| Compound | Case | Theory | Remark | Result |
|---|---|---|---|---|
| S_O near the amorphous Al2O3/MoS2 monolayer heterointerface | 3.6 Å into the amorphous Al2O3 from interface 1, at a site bonded to 3 Al | HISS | one site in one model; includes a wider rearrangement of the stack; not converged with the cell's size; the same calculation in HSE06 missed its lab check | effective correlation energy U (charge +1) -0.68 eV |
| O interstitial in an amorphous In-Ga mixed oxide (In:Ga = 3:1 by moles of metal) | at a site where it rests at charge 0 as a peroxide ion, with O bonded to In at 2.16 Å, In at 2.25 Å, In at 2.45 Å, and O bonded to Ga at 2.01 Å, In at 2.10 Å | r2SCAN | a learned potential made the glass; not checked against measurements, and a related check on crystals missed; a single hole may be bound too weakly; one site in one model; a lower form of another sort isn't counted | effective correlation energy U -1.24 eV |
| O_i point defect near the interface of a-Al2O3 on a-InGa3Zn2O8 | 0.2 Å into the amorphous InGa3Zn2O8 from interface 1, bonded to 1 O at charge +2, bonded to 2 Ga + 2 Zn at charge -2 | HISS | one site in one model; includes a wider rearrangement of the stack; the defect moves or rebonds away from this site; its depth differs with its charge; the same calculation in HSE06 missed its lab check | effective correlation energy U (charge 0) 0.75 eV |
| an O vacancy near the interface of amorphous SiO2 on monolayer MoS2 | 7.5 Å into the amorphous SiO2 from interface 1, at a site bonded to 2 Si | HSE06+D3(BJ) | one site in one model; includes a wider rearrangement of the stack; not converged with the cell's size; this method missed its lab check | effective correlation energy U (charge +1) -2.73 eV |
| vacant Ga site near the interface of pseudomorphic Al0.25Ga0.75N on GaN(0001) | 1.0 Å into the Al0.25Ga0.75N from interface 2, the N face, (000-1), of GaN against Al0.25Ga0.75N, at a site bonded to 4 N | HISS | one site in one model; the same calculation in HSE06 missed its lab check | effective correlation energy U (charge -1) 0.60 eV; effective correlation energy U (charge -2) 0.41 eV |
| near-interface Si vacancy in Si4O5N2/Si(001) | 0.6 Å into the Si from interface 2, at a site bonded to 2 O + 2 Si | TASK | one site in one model; a nearby site is lower; a lower state of another sort isn't counted; the defect moves or rebonds away from this site; includes a wider rearrangement of the stack; the carrier is trapped on other atoms nearby; its rebonding leaves an atom further out short of a bond; the same calculation in HSE06 missed its lab check | effective correlation energy U (charge 0) 2.44 eV |
| interstitial H near the HfO2–InP(001) interface (In-terminated InP) | 0.5 Å into the amorphous HfO2 from interface 2, the lower cation-terminated (001) face of InP against HfO2, bonded to 1 H at charge +1, bonded to 1 Hf + 1 In at charge -1 | TASK | one site in one model; the defect moves or rebonds away from this site; a charge may be bound only by the small cell; the same calculation in HSE06 missed its lab check | effective correlation energy U (charge 0) -0.14 eV |
| O-vacancy defect near the interface between HfO2 and GaN(0001) | 4.7 Å into the amorphous HfO2 from interface 2, the N face, (000-1), of GaN against HfO2, at a site bonded to 3 Hf | HISS | one site in one model; not converged with the cell's size; a lower structure may be missing; the same calculation in HSE06 missed its lab check | effective correlation energy U (charge +1) -0.41 eV |
| an N vacancy near the interface of Si3N4 on the polar faces of GaN | 1.4 Å into the GaN from interface 1, the Ga face, (0001), of GaN against Si3N4, at a site bonded to 4 Ga | TASK | one site in one model; a lower state of another sort isn't counted; the same calculation in HSE06 missed its lab check | effective correlation energy U (charge 0) 0.19 eV |
| O vacancy in the vicinity of the a-Al2O3/a-ZrO2 interface | 3.2 Å into the amorphous ZrO2 from interface 1, at a site bonded to 3 Zr | r2SCAN | one site in one model; a lower structure may be missing; the same calculation in HSE06 missed its lab check | effective correlation energy U (charge +1) 0.00 eV |
| interstitial H near the interface of SiO2 on relaxed Si0.25Ge0.75(001) | 0.6 Å into the Si0.25Ge0.75 from interface 2, bonded to 2 Si at charge +1, bonded to 1 Si at charge -1 | HSE06 | one site in one model; its rebonding leaves an atom further out short of a bond; this method missed its lab check | effective correlation energy U (charge 0) -0.59 eV |
| interstitial H near the interface of amorphous HfO2 on monolayer WSe2 | 0.4 Å into the monolayer WSe2 from interface 2, bonded to 1 O at charge +1, bonded to 1 Hf at charge -1 | TASK | one site in one model; its depth differs with its charge; the same calculation in HSE06 missed its lab check | effective correlation energy U (charge 0) -2.67 eV |
| Si on Hf's site near the interface of monoclinic HfO2(001) on amorphous SiO2 | 0.4 Å into the monoclinic HfO2 from interface 2, at a site bonded to 7 O | HISS | one site in one model; includes a wider rearrangement of the stack; not converged with the cell's size; the same calculation in HSE06 missed its lab check | effective correlation energy U (charge -1) -0.25 eV |
| near-interfacial Si-site C in the SiO2/4H-SiC(11-20) system | 2.0 Å into the amorphous SiO2 from interface 2, at a site bonded to 1 C + 3 O | HSE06 | one site in one model; includes a wider rearrangement of the stack; not converged with the cell's size; its depth differs with its charge; this method missed its lab check | effective correlation energy U (charge 0) 2.12 eV; effective correlation energy U (charge -1) -0.12 eV |
| an O vacancy near the interface of orthorhombic HfO2(100) on amorphous Al2O3 | 5.8 Å into the orthorhombic HfO2 from interface 2, at a site bonded to 3 Hf | r2SCAN | one site in one model; the same calculation in HSE06 missed its lab check | effective correlation energy U (charge +1) 0.51 eV; effective correlation energy U (charge 0) 1.18 eV; effective correlation energy U (charge -1) -0.02 eV |
| near-interfacial O_i defect in a SiO2/Si3N4 stack | 3.0 Å into the amorphous SiO2 from interface 1, bonded to 2 Si at charge 0, bonded to 2 Si at charge -2 | HSE06 | one site in one model; the defect moves or rebonds away from this site; not converged with the cell's size; its depth differs with its charge; this method missed its lab check | effective correlation energy U (charge -1) -0.12 eV |
| O atom in an interstitial position near the boundary between orthorhombic Hf0.5Zr0.5O2(100) and amorphous Al2O3 | 4.1 Å into the amorphous Al2O3 from interface 1, bonded to 3 Al at charge 0, bonded to 3 Al at charge -2 | r2SCAN | one site in one model; the defect moves or rebonds away from this site; its depth differs with its charge; the same calculation in HSE06 missed its lab check | effective correlation energy U (charge -1) -0.75 eV |
| interstitial H atom near the interface of a Si3N4 layer on Si(111) | 0.3 Å into the Si from interface 1, bonded to 1 N at charge +1, bonded to 1 Si at charge -1 | HISS | one site in one model; its depth differs with its charge; the same calculation in HSE06 missed its lab check | effective correlation energy U (charge 0) -0.11 eV |
| Ga-on-Si substitution near the SiO2/polar GaN interfaces | 2.0 Å into the amorphous SiO2 from interface 1, the Ga face, (0001), of GaN against SiO2, at a site bonded to 4 O | HSE06 | one site in one model; involves a charge at which the stack's own anions bond to each other; this method missed its lab check | effective correlation energy U (charge 0) 0.48 eV |
| an N vacancy near the interface of Al2SiO5 on GaN(0001) | 6.1 Å into the GaN from interface 2, the N face, (000-1), of GaN against Al2SiO5, at a site bonded to 4 Ga | r2SCAN | one site in one model; not converged with the cell's size; an unsure charge correction; the same calculation in HSE06 missed its lab check | effective correlation energy U (charge +2) -0.19 eV |
| an O vacancy near the interface of amorphous Al2O3 on β-Ga2O3(-201) | 6.0 Å into the β-Ga2O3 from interface 1, at a site bonded to 4 Ga | r2SCAN | one site in one model; the same calculation in HSE06 missed its lab check | effective correlation energy U (charge +1) -0.61 eV |
| P_In near the interface of Al2O3 on InP(001) with In termination | 0.9 Å into the InP from interface 1, the upper cation-terminated (001) face of InP against Al2O3, at a site bonded to 2 O + 2 P | HISS | one site in one model; includes a wider rearrangement of the stack; not converged with the cell's size; a charge may be bound only by the small cell; the same calculation in HSE06 missed its lab check | effective correlation energy U (charge 0) 0.95 eV |
| V_Al near the SiO2/Al0.25Ga0.75N interface on the polar faces of Al0.25Ga0.75N | 5.9 Å into the Al0.25Ga0.75N from interface 1, the metal face, (0001), of Al0.25Ga0.75N against SiO2, at a site bonded to 4 N | HISS | one site in one model; the defect moves or rebonds away from this site; not converged with the cell's size; an unsure charge correction; a broken-symmetry spin state; the same calculation in HSE06 missed its lab check | effective correlation energy U (charge +2) -0.29 eV |
| interstitial hydrogen close to the interface of amorphous Al2O3 with the (001) face of In2O3 in the bixbyite structure | 2.6 Å into the bixbyite In2O3 from interface 2, bonded to 1 O at charge +1, bonded to 1 In at charge -1 | HISS | one site in one model; the same calculation in HSE06 missed its lab check | effective correlation energy U (charge 0) -3.44 eV |
| O vacancy near an interface of the HfO2/SiO2/Si(001) stack | 4.6 Å into the amorphous HfO2 from interface 3, the second interface of SiO2 with HfO2, at a site bonded to 3 Hf | TASK | one site in one model; includes a wider rearrangement of the stack; not converged with the cell's size; a lower structure may be missing; the same calculation in HSE06 missed its lab check | effective correlation energy U (charge +1) -0.34 eV |
| N vacancy near the heterointerface of Al0.5Ga0.5N grown pseudomorphically on GaN(0001) | 4.2 Å into the GaN from interface 1, the Ga face, (0001), of GaN against Al0.5Ga0.5N, at a site bonded to 4 Ga | r2SCAN | one site in one model; the same calculation in HSE06 missed its lab check | effective correlation energy U (charge +2) -0.04 eV; effective correlation energy U (charge +1) 2.55 eV; effective correlation energy U (charge 0) 0.15 eV |
| near-interfacial H_i defect in the SiO2-on-Si(001) structure (model #2) | 1.1 Å into the Si from interface 1, bonded to 2 Si at charge +1, bonded to 1 Si at charge -1 | HSE06 | one site in one model; includes a wider rearrangement of the stack; its depth differs with its charge; this method missed its lab check | effective correlation energy U (charge 0) -0.20 eV |
| interstitial O near the interface of amorphous HfO2 on amorphous InGaZnO4 | 3.8 Å into the amorphous HfO2 from interface 1, bonded to 3 Hf at charge +2, bonded to 1 Ga + 2 Hf + 1 In at charge -2 | HISS | one site in one model; the defect moves or rebonds away from this site; its depth differs with its charge; the same calculation in HSE06 missed its lab check | effective correlation energy U (charge -1) -2.04 eV |
| substitutional Cu on an Ga site near the amorphous Al2O3/amorphous InGaZnO4 interface | 0.5 Å into the amorphous InGaZnO4 from interface 2, at a site bonded to 5 O | HISS | one site in one model | effective correlation energy U (charge -1) 2.12 eV |
| As-vacancy defect near the interface between HfO2 and GaAs(110) | 3.1 Å into the GaAs from interface 1, the upper (110) face of GaAs against HfO2, at a site bonded to 4 Ga | HISS | one site in one model; the defect moves or rebonds away from this site; the same calculation in HSE06 missed its lab check | effective correlation energy U (charge 0) -0.31 eV; effective correlation energy U (charge -1) 0.92 eV |
| substitutional Si on an Al site near the amorphous Al2O3/amorphous SiO2 interface | 0.1 Å into the amorphous Al2O3 from interface 2, at a site bonded to 4 O | HISS | one site in one model; includes a wider rearrangement of the stack; not converged with the cell's size; the same calculation in HSE06 missed its lab check | effective correlation energy U (charge 0) -2.29 eV |
| interstitial hydrogen near the interface of amorphous SiO2 on (-201) β-Ga2O3 | 1.5 Å into the amorphous SiO2 from interface 2, bonded to 1 O at charge +1, bonded to 1 Ga at charge -1 | TASK | one site in one model; the H stays a proton, with its electrons on the stack's own atoms; the same calculation in HSE06 missed its lab check | effective correlation energy U (charge 0) -1.93 eV |